lead tin bismuth oxide (Pb4Sn2Bi2O13) (space group Imm2) by SevenNet-l3i5 (machine-learned potential) -> formation energy from the elements -1.22 eV/atom
MgY2NiLi (space group Cmmm) by revPBE -> formation energy from the elements -0.18 eV/atom
γ-Zn3P2O8 (space group P21/c) by PBE+D3(BJ) (remark: doubtful: it includes the strain energy of another functional's geometry) -> formation energy from the elements -1.88 eV/atom [expt.: Zn3P2O8 (phase not stated): formation enthalpy = -2892 kJ/mol (298 K)]
ordered Mg0.5Hg0.5Te (space group Fd-3m) by r2SCAN+D3(BJ) (remark: doubtful: it includes the strain energy of another functional's geometry) -> formation energy from the elements -0.45 eV/atom
ordered Sb2Se0.5Te2.5 (space group P1) by DFT (LDA) -> formation energy from the elements -0.13 eV/atom
cobalt palladium silicide (Co2PdSi6) (space group Immm) by DFT (r2SCAN) (remark: doubtful: it includes the strain energy of another functional's geometry) -> formation energy from the elements -0.34 eV/atom
barium gallium tin hydride (BaGaSnH) (space group P3m1) by DFT-PBE -> formation energy from the elements -0.52 eV/atom
ordered W0.5Mo0.5Rh3 (space group P-6m2) by MACE-MPA-0 (machine-learned potential) -> formation energy from the elements -0.25 eV/atom
ordered Sc0.875Al0.125N (space group C2/m) by DFT-PBE (remark: doubtful: it includes the strain energy of another functional's geometry) -> formation energy from the elements -1.86 eV/atom
V-Fe-Co-Sn compound V3Fe2CoSn3 (space group P-62c) by DFT-PBE -> formation energy from the elements 0.08 eV/atom
strontium lead titanium oxide (SrPbTi2O6) (space group P4/mmm) by DFT (r2SCAN) (remark: doubtful: it includes the strain energy of another functional's geometry) -> formation energy from the elements -3.03 eV/atom
RbO (space group P63/mmc) by DFT-PBEsol -> formation energy from the elements -0.99 eV/atom [expt.: Rb2O2 (Immm): formation enthalpy = -472 kJ/mol (298 K)]
WAs (space group I41md) by DFT-PBE -> formation energy from the elements 0.22 eV/atom
Ge3S2Se (space group I4/mmm) by DFT (LDA) (remark: doubtful: it includes the strain energy of another functional's geometry) -> formation energy from the elements -0.29 eV/atom
GeBiGa3Te7 (space group P3m1) by rev-vdW-DF2 (remark: doubtful: it includes the strain energy of another functional's geometry) -> formation energy from the elements -0.15 eV/atom
HfTiVN3 (space group P-3m1) by optB88-vdW (remark: doubtful: it includes the strain energy of another functional's geometry) -> formation energy from the elements -1.69 eV/atom
lead zirconium hafnium oxide (Pb2ZrHfO6) (space group P4mm) by DFT-PBEsol -> formation energy from the elements -2.58 eV/atom
Ga3Al3P2N4 (space group Cm) by PET-OMat-S (machine-learned potential) -> formation energy from the elements -0.70 eV/atom
ordered OsGe0.25Si0.75 (space group R3) by DFT-PBE (remark: doubtful: it includes the strain energy of another functional's geometry) -> formation energy from the elements -0.13 eV/atom
anatase hafnium dioxide by DFT-PBEsol (remark: doubtful: it includes the strain energy of another functional's geometry) -> formation energy from the elements -3.63 eV/atom [expt.: HfO2 (phase not stated): formation enthalpy = -1113 kJ/mol (298 K)]
nickel aluminum arsenide (Ni4AlAs3) (space group P-3m1), P-3m1 ordering, 25% unlike pairs by DFT-PBEsol -> formation energy from the elements -0.37 eV/atom
La2PdSi6 (space group Amm2) by DFT (r2SCAN) (remark: doubtful: it includes the strain energy of another functional's geometry) -> formation energy from the elements -0.47 eV/atom
ordered Sn0.3125Ge0.4375Si0.25 (space group P3m1) by DFT-PBE (remark: doubtful: it includes the strain energy of another functional's geometry) -> formation energy from the elements 0.12 eV/atom
dirhodium phosphide (space group Pnma) by vdW-DF-C09 (remark: doubtful: it includes the strain energy of another functional's geometry) -> formation energy from the elements -0.63 eV/atom
rock-salt cadmium(II) telluride by MS2 (remark: doubtful: it includes the strain energy of another functional's geometry) -> formation energy from the elements -0.26 eV/atom [expt.: CdTe (F-43m): formation enthalpy = -92.47 kJ/mol]
Cd2HgH6 (space group Immm) by DFT (LDA) -> formation energy from the elements 0.42 eV/atom
ordered GeS0.25Se0.75 (space group Imma) by DFT-PBEsol -> formation energy from the elements -0.25 eV/atom
CsW2C6 (space group Fd-3m) by DFT-PBE -> formation energy from the elements 1.60 eV/atom
Ni-Mo compound NiMo (space group P4/mmm) by DFT-PBEsol -> formation energy from the elements -0.01 eV/atom
ordered GeS0.8Se1.2 (space group P-3m1) by rev-vdW-DF2 -> formation energy from the elements -0.19 eV/atom
HgZnSTe (space group P3m1) by DFT-PBEsol -> formation energy from the elements -0.26 eV/atom
Ga3AlSbAs3 (space group Pm) by DFT-PBEsol -> formation energy from the elements -0.27 eV/atom